Formula	Symmetry	Case	Functional	Work function [eV]
Hf4TiZn5	P4/mmm, #123	(101) face, d_slab = 12.6 Å	BEEF-vdW	4.13
HfNiGe2	Pmn21, #31	(100) face, d_slab = 5.8 Å	DFT-PBEsol	4.38
MgSnP	P4/nmm, #129	(100) face, d_slab = 13.1 Å	DFT-r2SCAN	4.18
CaCu2Al	R3m, #160	(11-20) face, d_slab = 10.4 Å	DFT-HSE06	3.70
PtGaSi	-	slab model of the (101) surface, approximately 10 Å thick, indexed in the ordered unit cell, with In on the outermost Ga sites	MS-PBEl	4.41
CoNi2Sn4	C2/m	(110) surface, 7.6 Å film	DFT (LDA)	4.66
Sr2PtIn6	P-3m1, #164	(10-10) face, d_slab = 11.2 Å	HISS+SOC	3.13
Ni3Si	I4/mmm, #139	(100) face, d_slab = 7.0 Å	TASK	4.34
Ta2VC2	-	slab model of the (11-20) surface, approximately 9 Å thick, indexed in the ordered unit cell, with Hf on the outermost Ta sites	SCAN+rVV10	3.18
ScTi3In3	P63/m, #176	(0001) face, d_slab = 11.7 Å	DFT-r2SCAN	4.11
SrCu2In5	C2/m, #12	(010) face, d_slab = 7.8 Å	r2SCAN+SOC	4.08
Pd2CuIn	P3m1, #156	(11-20) face, d_slab = 7.3 Å	DFT-PBEsol	4.43
CrIr2Pd	R-3m, #166	(10-10) face, d_slab = 7.7 Å	DFT-PBEsol	4.97
Ti4Mo3	-	slab model of the (10-11) surface, approximately 11 Å thick, {433} in cubic notation, with hafnium replacing the outermost titanium	BEEF-vdW	3.30
LaPdSi	P63/mmc, #194	(11-20) face, d_slab = 8.4 Å	DFT-PBEsol	3.83
La4Sc	I4/mmm, #139	(101) face, d_slab = 3.6 Å	DFT-HSE06	2.98